reconstructed F-terminated amorphous Al2O3, recoil ejection of O from the surface, outward normal impulse on the oxygen atom, bound to the surface via 3 aluminum neighbors and recessed 1.41 Å from the highest atom, 1.11 nm² simulation cell at 0 K; r2SCAN molecular dynamics (remark: not checked against measurements; a learned potential made the glass; from the kinematics of one elastic head-on hit from behind, so not a sputtering threshold); E_min for He ions to deliver the threshold recoil: 19.4 eV; E_min for Ne ions to deliver the threshold recoil: 12.6 eV; E_min for Ar ions to deliver the threshold recoil: 15.2 eV; E_min for Kr ions to deliver the threshold recoil: 23.0 eV; E_min for Xe ions to deliver the threshold recoil: 32.0 eV; incident e⁻ energy at the onset of ejection by direct momentum transfer: 83.6 keV
bare GaN(10-10) slab, recoil ejection of N from the surface, outward normal impulse on the nitrogen atom, bound to the surface via 4 gallium neighbors and recessed 0.91 Å from the highest atom, 0.99 nm² simulation cell at 0 K; r2SCAN molecular dynamics (remark: not checked against measurements; from the kinematics of one elastic head-on hit from behind, so not a sputtering threshold); E_min for He ions to deliver the threshold recoil: 12.9 eV; E_min for Ne ions to deliver the threshold recoil: 9.22 eV; E_min for Ar ions to deliver the threshold recoil: 11.6 eV; E_min for Kr ions to deliver the threshold recoil: 18.2 eV; E_min for Xe ions to deliver the threshold recoil: 25.6 eV; incident e⁻ energy at the onset of ejection by direct momentum transfer: 54.1 keV
clean m-HfO2(-111), recoil ejection of O from the surface, velocity given to the outermost O atom at 50° from the outward normal, random unshadowed azimuth, O-Hf bonds to the surface: 2, 1.31 nm² cell, T = 0 K; r2SCAN molecular dynamics (remark: not checked against measurements; a weaker kick sends it skimming sideways, and might free it in the end; from the kinematics of one elastic head-on hit from behind, so not a sputtering threshold); E_min for He ions to deliver the threshold recoil: 25.1 eV; E_min for Ne ions to deliver the threshold recoil: 16.3 eV; E_min for Ar ions to deliver the threshold recoil: 19.7 eV; E_min for Kr ions to deliver the threshold recoil: 29.9 eV; E_min for Xe ions to deliver the threshold recoil: 41.5 eV; incident e⁻ energy at the onset of ejection by direct momentum transfer: 106 keV
molybdenum (110) (clean starting surface, added fluorine coverage 7.2 nm⁻²), recoil ejection of F from the surface, T = 0 K, cell area A = 0.84 nm², outward recoil ⊥ surface, outermost F bound to 3 substrate Mo atoms; r2SCAN molecular dynamics (remark: this method missed its lab check on differences between elements' cohesive energies; the fragment may still share charge with the slab where its flight was stopped; may be off, as the trajectory didn't conserve energy well; from the kinematics of one elastic head-on hit from behind, so not a sputtering threshold); E_min for He ions to deliver the threshold recoil: 9.69 eV; E_min for Ne ions to deliver the threshold recoil: 5.58 eV; E_min for Ar ions to deliver the threshold recoil: 6.38 eV; E_min for Kr ions to deliver the threshold recoil: 9.25 eV; E_min for Xe ions to deliver the threshold recoil: 12.6 eV; incident e⁻ energy at the onset of ejection by direct momentum transfer: 46.2 keV